[r2SCAN+rVV10] wurtzite AlN with 2.08% B on the cation sublattice, fully relaxed Al47BN48 supercell, one special quasi-random structure (remark: this method missed its lab check): electromechanical coupling coefficient k_t² = 6.5 %
[LDA] wurtzite Al0.67Sc0.33N with 8.33% La on the cation sublattice, (0001) film, equibiaxial strain +1%, one SQS realization, cell contents Al28Sc16La4N48 (remark: the same calculation in r2SCAN+rVV10 missed its lab check): electromechanical coupling coefficient k_t² = 23.7 %
[r2SCAN] wurtzite AlN in which Mg replaces 18.8% of the cations and 6.25% of the N sites are left vacant for charge compensation, fully relaxed Al39Mg9N45 supercell, one special quasi-random structure (remark: the same calculation in r2SCAN+rVV10 missed its lab check): electromechanical coupling coefficient k_t² = 13.6 %
[r2SCAN+rVV10] wurtzite AlN with Zn on 4.17% of the cation sites and Si on 4.17% of the cation sites, stress-free, one quasi-random Al44Zn2Si2N48 cell (remark: this method missed its lab check): electromechanical coupling coefficient k_t² = 6.2 %
[HSE06] wurtzite AlN with 45.8% Sc on the cation sublattice, fully relaxed Al26Sc22N48 supercell, one special quasi-random structure (remark: the same calculation in r2SCAN+rVV10 missed its lab check; functionals disagree widely): electromechanical coupling coefficient k_t² = 36.5 %
[LDA] wurtzite ZnO with Cd on 16.7% of the cation sites, stress-free, one quasi-random Zn40Cd8O48 cell (remark: not checked against measurements; the gap is narrow, which makes responses unsure): electromechanical coupling coefficient k_t² = 8.4 %
[r2SCAN+rVV10] wurtzite Al0.75Sc0.25N with 16.7% In on the cation sublattice, fully relaxed Al28Sc12In8N48 supercell, one special quasi-random structure (remark: this method missed its lab check): electromechanical coupling coefficient k_t² = 12.5 %
[r2SCAN+rVV10] wurtzite GaN with 16.7% Gd on the cation sublattice, (0001) film, equibiaxial strain -3%, one SQS realization, cell contents Ga40Gd8N48 (remark: not checked against measurements): electromechanical coupling coefficient k_t² = 0.8 %
[PBEsol] (Zn, Hf)-codoped w-AlN with Zn on 16.7% and Hf on 16.7% of cation sites, (0001) film, equibiaxial strain +2%, one SQS realization, cell contents Al32Zn8Hf8N48 (remark: the same calculation in r2SCAN+rVV10 missed its lab check): electromechanical coupling coefficient k_t² = 23.8 %
[PBEsol] (Mg, Si)-codoped w-GaN with Mg on 16.7% and Si on 16.7% of cation sites, (0001) film, equibiaxial strain +2%, one SQS realization, cell contents Ga32Mg8Si8N48 (remark: not checked against measurements): electromechanical coupling coefficient k_t² = 4.6 %
[PBEsol] (Ca, Zr)-codoped w-GaN with Ca on 25% and Zr on 25% of cation sites, fully relaxed Ga24Ca12Zr12N48 supercell, one special quasi-random structure (remark: not checked against measurements): electromechanical coupling coefficient k_t² = 19.9 %
[r2SCAN+rVV10] (Ca, Hf)-codoped w-AlN with Ca on 8.33% and Hf on 8.33% of cation sites, fully relaxed Al40Ca4Hf4N48 supercell, one special quasi-random structure (remark: this method missed its lab check): electromechanical coupling coefficient k_t² = 9.6 %
[HSE06] wurtzite AlN with 8.33% Sc on the cation sublattice, fully relaxed Al44Sc4N48 supercell, one special quasi-random structure (remark: the same calculation in r2SCAN+rVV10 missed its lab check): electromechanical coupling coefficient k_t² = 9.8 %
[r2SCAN+rVV10] wurtzite AlN with 27.1% Sc on the cation sublattice, (0001) film, equibiaxial strain +1%, one SQS realization, cell contents Al35Sc13N48 (remark: this method missed its lab check): electromechanical coupling coefficient k_t² = 21.4 %
[r2SCAN+rVV10] (Ca, Si)-codoped w-AlN with Ca on 16.7% and Si on 16.7% of cation sites, (0001) film, equibiaxial strain -1%, one SQS realization, cell contents Al32Ca8Si8N48 (remark: this method missed its lab check; functionals disagree widely): electromechanical coupling coefficient k_t² = 2.2 %
[r2SCAN+rVV10] wurtzite AlN with Ca on 8.33% of the cation sites and Si on 8.33% of the cation sites, (0001) film at +1% biaxial strain, one quasi-random Al40Ca4Si4N48 cell (remark: this method missed its lab check): electromechanical coupling coefficient k_t² = 9.6 %
[PBEsol] wurtzite Al0.67Sc0.33N with 4.17% Gd on the cation sublattice, fully relaxed Al30Sc16Gd2N48 supercell, one special quasi-random structure (remark: the same calculation in r2SCAN+rVV10 missed its lab check): electromechanical coupling coefficient k_t² = 25.1 %
[LDA] wurtzite GaN with Gd on 16.7% of the cation sites, stress-free, one quasi-random Ga40Gd8N48 cell (remark: not checked against measurements): electromechanical coupling coefficient k_t² = 4.7 %
[r2SCAN+rVV10] wurtzite ZnO with 50% Mg on the cation sublattice, (0001) film, equibiaxial strain +1%, one SQS realization, cell contents Zn24Mg24O48 (remark: not checked against measurements): electromechanical coupling coefficient k_t² = 21.9 %
[r2SCAN] wurtzite Al0.75Sc0.25N in which Be replaces 6.25% of the cations and 2.08% of the N sites are left vacant for charge compensation, fully relaxed Al33Sc12Be3N47 supercell, one special quasi-random structure (remark: the same calculation in r2SCAN+rVV10 missed its lab check): electromechanical coupling coefficient k_t² = 13.9 %
[r2SCAN+rVV10] B-doped wurtzite AlN with B on 16.7% of cation sites, filling adjacent (0001) planes one after another, Al40B8N48 supercell, zero stress (remark: this method missed its lab check): electromechanical coupling coefficient k_t² = 7.1 %
[PBEsol] wurtzite GaN with 16.7% B on the cation sublattice, (0001) film, equibiaxial strain 0%, one SQS realization, cell contents Ga40B8N48 (remark: not checked against measurements; functionals disagree widely): electromechanical coupling coefficient k_t² = 0.3 %
[LDA] silicon-doped wurtzite AlN (6.25% of the cation sites) with 2.08% compensating cation vacancies, (0001) film, equibiaxial strain -3%, one SQS realization, cell contents Al44Si3N48 (remark: the same calculation in r2SCAN+rVV10 missed its lab check): electromechanical coupling coefficient k_t² = 3.5 %
[r2SCAN] P6_3mc GaN, (0001) film, equibiaxial strain +3% (tensile positive) (remark: not checked against measurements): electromechanical coupling coefficient k_t² = 3.4 %
[LDA] silicon-doped wurtzite AlN (6.25% of the cation sites) with 2.08% compensating cation vacancies, fully relaxed Al44Si3N48 supercell, one special quasi-random structure (remark: the same calculation in r2SCAN+rVV10 missed its lab check): electromechanical coupling coefficient k_t² = 8.1 %
[LDA] wurtzite GaN with Sc on 16.7% of the cation sites, (0001) film at 0% biaxial strain, one quasi-random Ga40Sc8N48 cell (remark: not checked against measurements): electromechanical coupling coefficient k_t² = 4.5 %
[HSE06] wurtzite AlN with Zn on 25% of the cation sites and Sn on 25% of the cation sites, stress-free, one quasi-random Al24Zn12Sn12N48 cell (remark: the same calculation in r2SCAN+rVV10 missed its lab check): electromechanical coupling coefficient k_t² = 5.3 %
[LDA] (Sr, Zr)-codoped w-AlN with Sr on 25% and Zr on 25% of cation sites, fully relaxed Al24Sr12Zr12N48 supercell, one special quasi-random structure (remark: the same calculation in r2SCAN+rVV10 missed its lab check): electromechanical coupling coefficient k_t² = 16.7 %
[HSE06] wurtzite Ga0.75Sc0.25N with 12.5% Gd on the cation sublattice, fully relaxed Ga30Sc12Gd6N48 supercell, one special quasi-random structure (remark: not checked against measurements): electromechanical coupling coefficient k_t² = 13.1 %
[r2SCAN+rVV10] (Zn, Ti)-codoped w-AlN with Zn on 16.7% and Ti on 16.7% of cation sites, (0001) film, equibiaxial strain 0%, one SQS realization, cell contents Al32Zn8Ti8N48 (remark: this method missed its lab check): electromechanical coupling coefficient k_t² = 7.4 %
[r2SCAN] B4-type AlN with 33.3% of its cation sites occupied by Sc, columnar dopant ordering along the c axis, Al32Sc16N48 supercell, zero stress (remark: the same calculation in r2SCAN+rVV10 missed its lab check): electromechanical coupling coefficient k_t² = 17.2 %
[r2SCAN] wurtzite Al0.67Sc0.33N with 16.7% B on the cation sublattice, (0001) film, equibiaxial strain +2%, one SQS realization, cell contents Al24Sc16B8N48 (remark: the same calculation in r2SCAN+rVV10 missed its lab check): electromechanical coupling coefficient k_t² = 22.3 %